| formula | system | functional | remark | result |
|---|---|---|---|---|
| amorphous SiO2 with 4.1 OH per nm² | C atom (in a molecule with no bond to the surface; bonded to 2 H and 2 C; C-C 1.52 Å) of intact adsorbed butanal, coverage 0.69 per nm² | PBEsol ΔSCF on r2SCAN+rVV10 geometries | its lab check passed, but had no case like this; one small patch, and a learned potential made the glass; the surface is metastable, as it has a lower form; at best metastable, as a reacted form is lower | C 1s core ionization energy (relative to the vacuum level of the surface with no adsorbate, calibrated using one experimental peak) 290.45 eV |
| CH₃OH* → CH₂OH* + H* step on the Si-terminated PtSi(011) slab (axes b < a < c) | - | rev-vdW-DF2 | - | transition-state C–H bond length for the bond being broken 2.39 angstrom; abs(ν_imag) at the TS, rigid slab 107 cm^-1; net Bader charge of the adsorbate at the transition state -0.27 e; ΔZPE‡ (forward) -0.20 eV |
| Pd impurity at the Σ5 (210)[001] symmetric tilt grain boundary in face-centered cubic Cu | one segregated atom for every 0.86 nm² of boundary | PBEsol | the same calculation in r2SCAN missed its lab check | segregation energy at the preferred site with respect to the substitutional position in bulk Cu (negative = exothermic) -0.32 eV |
| TiF₂⁺ + H + 2e⁻ channel in electron ionization of gaseous TiHF₂ | - | r2SCAN-D4//ωB97X-D3(BJ) | not checked against measurements | thermodynamic energy threshold E_thr at 0 K 10.63 eV |